Computed values

Calculations on AgSbO3 (Fd-3m) (element: Ag, temperature: 600, vacancies: 4) with PET-MAD corrected by r²SCAN, by classical dynamics yield an Ag diffusion activation energy E_a (4% of Ag sites vacant, MD with a DFT-corrected MLIP) of 0.32 eV.
Calculations on CaAlCrO4 (Pnma) with DFT-HSE06 yield a Heyd–Scuseria–Ernzerhof (HSE06) bulk modulus B of 199 GPa, a G_HSE06 of 125 GPa and a Young's modulus E from the HSE06 hybrid functional of 310 GPa.
Calculations on Sr7LaFeNb15O48 (P1) with DFT-r2SCAN (remark: the magnetic order is undecided) yield a magnetic moment per atom of 0.06 Bohr magnetons per atom.
Calculations on Ag4SiO5 (I-4) with DFT-r2SCAN yield a volumetric mass density of 6.42 g/cm³, an energy above the convex hull of competing phases of 137 meV/atom, a cohesive energy E_c of 3.92 eV/atom and a Fermi-level density of states of 0.33 per eV per atom.
Calculations on CdIn2GeN4 (I-42m) with DFT-r2SCAN yield a formation energy from the elements of -0.09 eV/atom.
Calculations on Ba3AlHO4 (Pnma) with DFT-HSE06 yield a calculated minimum direct energy gap of 5.30 eV.
Calculations on Zn2Al (P4/mmm) with DFT-r2SCAN yield a formation energy from the elements of 0.02 eV/atom.
With DFT-r2SCAN, we obtain for Ba3IF5 (P4/nmm) a formation energy from the elements of -3.85 eV/atom.
With DFT-r2SCAN, we obtain for Mn2ZnB2 (Cmmm) a maximum local magnetic moment of 2.86 μ_B, a μ_0M of 1.34 T, an unsigned degree of spin polarisation at E_F of 12 % and an energy change from FM to the most stable non-FM ordering of 9 meV per magnetic atom.
With DFT-r2SCAN, we obtain for a (201) slab of VFe5CoPd (P4/mmm) a surface energy per unit area of 2.42 J m⁻².
Calculations on ordered Mg0.5Zn0.5BeTe2 (Pc) with DFT-r2SCAN yield a volumetric mass density of 4.82 g/cm³, an energy above the convex hull of competing phases of 31 meV/atom and a cohesive energy E_c of 3.09 eV/atom.
Calculations on Li3AgZn2Ge2O8 (P-4) with DFT-r2SCAN yield a volumetric mass density of 4.76 g/cm³, an energy above the convex hull of competing phases of 41 meV/atom and a cohesive energy E_c of 4.32 eV/atom.
With r²SCAN+rVV10, we obtain for a (01-18) slab of CsAc3Sb2Te2 (R-3m) a surface energy per unit area of 0.49 J m⁻².
Calculations on ScPt6Bi2 (I4mm) with DFT-r2SCAN yield a magnetic moment per atom of 0.00 Bohr magnetons per atom.
Calculations on Cs2Pb2O3 (I41/a) with DD-RSH-CAM yield a calculated fundamental gap at the DD-RSH-CAM level of 4.83 eV.
Calculations on a (22-3) slab of Ti2RuIr2GeSi (Cc) with DFT-r2SCAN (remark: may be polar) yield a surface energy per unit area of 2.16 J m⁻².
Calculations on BiZn2O3(OH)3 (P21/m) with r²SCAN+rVV10 yield a formation energy from the elements of -1.22 eV/atom.
Calculations on Ba7V4O17 (R-3m) with DFT-HSE06 yield a calculated bandgap energy of 4.62 eV.
Calculations on Pb15Zr16TeO48 (Cm) with DFT-HSE06 yield a calculated bandgap energy of 2.32 eV.
With HSE06+D3, we obtain for ZnBeTe2 (Pna21) a cell volume per atom of 24.2 Å^3/atom.
Calculations on Ba3GaSe5 (P-1) with r²SCAN+rVV10 yield a magnetic moment per atom of 0.00 Bohr magnetons per atom.
Calculations on GaAlTe2 (P-6m2) with optB86b-vdW yield a magnetic moment per atom of 0.00 Bohr magnetons per atom.
Calculations on LiTa3O8 (P21/c) with DFT-r2SCAN yield an incompressibility of 120 GPa.
With DFT-HSE06, we obtain for Li2CaAl2O2N2 (P42/m) a formation energy from the elements of -1.93 eV/atom.
Calculations on Cs2CuTaSe4 (P2/c) with r²SCAN+rVV10 yield a formation energy from the elements of -1.16 eV/atom.
With DFT-r2SCAN, we obtain for Fe3As (Cmcm) a formation energy from the elements of -0.04 eV/atom.
Calculations on LiNiCuSi (F-43m) with DFT-r2SCAN yield a magnetic moment per atom of 0.00 Bohr magnetons per atom.
Calculations on Zr3TaBN3 (Cmcm) with DFT-r2SCAN yield a shear modulus G of 165 GPa and an elastic modulus of 412 GPa.
Calculations on FeGe16Si6O44(PO4) (P1) with DFT-r2SCAN yield a calculated bandgap energy of 2.85 eV.
With r²SCAN+rVV10, we obtain for thortveitite-type Mg2As2O7 a shear modulus G of 58 GPa and an elastic modulus of 149 GPa.
Calculations on IrPd6Pt18Cu7 (R32) with DFT-r2SCAN yield an incompressibility of 233 GPa.
With DFT-r2SCAN, we obtain for Mg3Se2S (P63/mmc) a magnetic moment per atom of 0.00 Bohr magnetons per atom.